Calculated properties

## KAsO2 [Pbcm]
r²SCAN results
m_h* along b: 6.6 mₑ
hole effective mass along the a axis: 7.2 mₑ
m_h* along c: 8.0 mₑ

## NaCa₂AtO₆ [P2₁/c]
r²SCAN results
hole effective mass at 5 degrees from the direction perpendicular to the bc plane: 14 mₑ
m_h* along b: 20 mₑ
effective mass of holes at 5° to the c-axis: 21 mₑ

## TlRuO3 [R-3]
r2SCAN+rVV10 results
hole effective mass m_h* in the (001) plane: 0.48 mₑ
m_h* along c: 1.1 mₑ

## C₁₄H₁₆Cl₂N₂O₆ [P1̄]
r2SCAN+rVV10 results
hole effective mass at 9 degrees from the direction perpendicular to the bc plane: 3.0 mₑ
hole effective mass at 8° from the b axis: 14 mₑ